Simulation summary

4H-SiC (P6_3mc, no. 186), nearest-neighbor P_Si–V_Si pair, 4H polytype, charge -1, spin 1, on the hexagonal site of Si and the quasi-cubic site of Si, about Cs symmetry, nucleus: Si with 4 C at 1.83 to 1.92 Å, 1.83 Å from the atom with the most spin, mean of 2 alike
functional: HSE06
Voronoi atomic spin population ρ: 0.016 electrons
spin-up minus spin-down s occupation in the atom's PAW sphere: -0.003 electrons
p contribution to the site's PAW-sphere spin magnetisation: -0.004 electrons
atomic d spin population ρd (PAW sphere): 0.011 electrons

gas-phase ion-pair formation e⁻ + V(NEtMe) → V⁻ + NEtMe⁺ (rearranged) + e⁻
functional: B2GP-PLYP-D3(BJ)//ωB97X-D3(BJ)
remark: not checked against measurements
minimum energy thermochemically required for the reaction at 0 K: 7.62 eV

hydrogenated amorphous silicon carbonitride (SiCN:H) with 21% H (modelled as Si46N32C26H28), reaction Si-H + HF → Si-F + H2 of one molecule with one Si-H bond, at the bond with the lowest transition state found
functional: r²SCAN+rVV10
remark: barely checked against measurements; the glass is a bond-switching model; this glass's gap and easiest reactions may be those of defects; probably about 0.2 eV too low, to judge by coupled cluster on molecules; a higher saddle may lie on the way
activation barrier ΔE‡ referenced to the molecule's most stable precursor state at the bond: 0.71 eV

alpha-quartz SiO2, nearest-neighbor F_O–V_O pair, charge +1, atom: O with 2 Si at 1.60 to 1.65 Å, 2.4 Å from the defect
functional: r²SCAN ΔSCF
remark: such values missed their lab check
O 1s XPS chemical shift relative to the defect-free host: 1.24 eV
initial-state O 1s binding-energy shift with respect to the pristine crystal: 1.49 eV
ΔEB(O 1s) due to final-state effects (vs. the pristine host): -0.25 eV

β-Si3N4(0001) with 6.0 NH2 and 6.0 NH per nm², etch step (*N)2(*NH)Si(NH2) + HF(g) → (*N)(*NH)SiF(NH2) + *NH (HF breaking the Si-N back bond (to *N), with a neighbouring group of the surface as the proton's relay), 1.50 nm² cell
functional: ωB97M-V//r²SCAN+rVV10 with a CCSD(T) cluster correction
remark: not checked against measurements
binding energy of the reactant on the surface before reaction (negative if bound): -0.58 eV

V_O in amorphous In-Ga-Zn-O (In:Ga:Zn = 3:1:1 at. ratio), 168-atom sample no. 6
functional: HSE06 (relaxed in HSE06) + transition-state theory with r²SCAN prefactors
remark: a learned potential made the glass; not checked against measurements
base-10 logarithm of the defect diffusivity in cm²/s at 300 °C, Fermi energy at the conduction band edge, with trapping at charge 0: -14.9
base-10 logarithm of the defect diffusivity in cm²/s at 400 °C, Fermi energy at the conduction band edge, with trapping at charge 0: -12.6

w-AlN:In with In at 8.33% of cation sites, (0001) film at +3% biaxial strain, one quasi-random Al44In4N48 cell, uniform polarization reversal through the layered hexagonal structure
functional: r²SCAN
remark: not checked against measurements
polarisation switching barrier: 266.7 meV per formula unit
energy of the switched state relative to the initial state, with the dopant sites unchanged: 0.1 meV per formula unit
half of the polarisation reversal 2P_s along the c-axis: 118.9 μC cm⁻²

bare Cu(111) substrate, ordered monolayer of the amine C4H11N (R-NH2 → RNH2*, R = butyl), 3.64 molecules per nm², 1 per cell
functional: rev-vdW-DF2
N_gauche in the tails: 0 per cell
mean number of adsorbate–substrate bonds: 1 per molecule
bond length between the molecule's anchoring N atom and the substrate Cu: 2.19 Å